tetragonal SrPbRhO₄ [I4mm] by DFT (PBEsol) -> density of states within about 0.2 eV of the Fermi energy 0.565 states/eV per atom
monoclinic HfWO₅ [C2] by MACE-MPA-0 (machine-learned potential) -> Voigt–Reuss–Hill shear modulus 64.92 GPa, Hill Young's modulus E_H 165.2 GPa, ν (Hill average) 0.272, aggregate compressional wave velocity V_P 5.000 km/s, transverse acoustic velocity v_T in polycrystalline form 2.796 km/s, θ_D from elastic constants 397.9 K
TaS2 [Pa-3] by PET-OMAD-S (machine-learned potential) (remark: doubtful: it includes the strain energy of another functional's geometry) -> ΔH_f -0.68 eV atom⁻¹ [experiment: TaS2 (hexagonal): formation enthalpy -354 kJ/mol (298 K)]
trigonal AlInGa₂O₆ [P-3m1], (0001) biaxial strain, ε_∥ = +1%, ε_⊥ = 0 by DFT (PBEsol) -> strain energy per atom 2.823 meV atom⁻¹, half-trace of the in-plane stress tensor (compression negative) 4.590 GPa
monoclinic SiGe [Pm], under uniaxial strain of -3% in the [001] direction by DFT (PBEsol) -> lowest q = 0 optical phonon frequency ν_opt (minus sign if imaginary) 59.38 cm⁻¹
tetragonal CsRb₃H₂Br₂ [I4/mmm] by DFT-LDA -> ΔH_f -1.09 eV atom⁻¹
hexagonal HfMoN₂ [P-6m2], under uniaxial strain of -3% in the [1-100] direction by r2SCAN meta-GGA -> density of states within about 0.2 eV of the Fermi energy 0.214 states/eV per atom, average Fermi velocity 2.970 10⁵ m/s
rhombohedral BaSr₂P₂O₈ [R-3m] by HSE06@PBE -> calculated lowest direct band-gap energy E_dir 7.225 eV
trigonal Cs₅Ag₃ [P3m1] by DFT (PBE) -> density ρ 2.962 g/cc, nearest-neighbor distance averaged over all atoms 3.660 Å, lattice parameter a 5.086 Å, cell length c 24.73 Å, mean first-shell distance ⟨R⟩ for the Cs site 4.497 Å
Na4SeSO8 [F222], -2.4% uniaxial strain along [100] by DFT (PBEsol) -> effective mass of electrons 0.66 m0
SnGeSi2O8 [P1] by DFT (PBE) -> largest Sn–ligand distance in the first coordination shell 1.977 Å
cubic Ca₂SnZrO₆ [Fm-3m], under 20 GPa pressure by DFT (PBEsol) -> volume per atom 12.1 Å3/atom